Simulation summary

DFT (r2SCAN) gives Nb4MoBeSi2 in I4/mcm a volume of 15.2 Å³ per atom.